{"formula": "Si27C18O45H54 model of porous organosilicate glass (SiCOH) with two methyls for every three silicon atoms", "case": "one Kr atom, at the bottleneck in one periodic cell, closest contact 2.92 Å between Kr of the gas and H of the glass, opening centred 2.56 Å from the nearest atom of the undisturbed structure", "xc": "transition-state theory on r2SCAN+rVV10", "remark": "not checked against measurements; the glass is a bond-switching model; uncertain by an order of magnitude or more; a real film may be far more permeable", "log10 of that cell's dilute-gas permeability in mol/(m s Pa) at 25 °C": -12.2, "log10 of that cell's dilute-gas permeability in mol/(m s Pa) at 200 °C": -12.7, "log10 of that cell's dilute-gas permeability in mol/(m s Pa) at 400 °C": -13.0}
{"formula": "compacted SiO2 glass", "case": "one Kr atom, single-cell bottleneck in a ring containing 8 silicon and 8 oxygen atoms, center-to-nearest-atom distance 1.69 Å in the pristine glass, closest approach 2.60 Å between Kr and O", "xc": "transition-state theory on r2SCAN+rVV10", "remark": "not checked against measurements; the glass is a bond-switching model; uncertain by an order of magnitude or more; a real film may be far more permeable", "log10 of that cell's dilute-gas permeability in mol/(m s Pa) at 25 °C": -62.1, "log10 of that cell's dilute-gas permeability in mol/(m s Pa) at 200 °C": -44.5, "log10 of that cell's dilute-gas permeability in mol/(m s Pa) at 400 °C": -35.6, "log10 of that cell's dilute-gas permeability in mol/(m s Pa) at 900 °C": -26.6}
{"formula": "fluorine-doped silicate glass (SiOF) with 7 at% F (Si36F8O68 supercell)", "case": "one Ar atom", "xc": "transition-state theory on r2SCAN+rVV10", "remark": "not checked against measurements; the glass is a bond-switching model; uncertain by an order of magnitude or more; a real film may be far more permeable", "median log10 gas permeability over 5 cells (mol·m⁻¹·s⁻¹·Pa⁻¹, dilute limit, 200 °C)": -21.0, "median log10 gas permeability over 5 cells (mol·m⁻¹·s⁻¹·Pa⁻¹, dilute limit, 400 °C)": -18.9, "median log10 gas permeability over 5 cells (mol·m⁻¹·s⁻¹·Pa⁻¹, dilute limit, 900 °C)": -16.7}
{"formula": "hydrogen-free a-SiOC containing 9 at.% carbon (Si42C10O64 cell)", "case": "one CO2 molecule", "xc": "transition-state theory on r2SCAN+rVV10", "remark": "not checked against measurements; the glass is a bond-switching model; for the intact gas, which may also react with the glass; uncertain by an order of magnitude or more; a real film may be far more permeable; in some cells one of the path's saddles is unconfirmed, so the barrier may be too low", "median log10 gas permeability over 5 cells (mol·m⁻¹·s⁻¹·Pa⁻¹, dilute limit, 200 °C)": -19.8, "median log10 gas permeability over 5 cells (mol·m⁻¹·s⁻¹·Pa⁻¹, dilute limit, 400 °C)": -18.4, "median log10 gas permeability over 5 cells (mol·m⁻¹·s⁻¹·Pa⁻¹, dilute limit, 900 °C)": -17.0}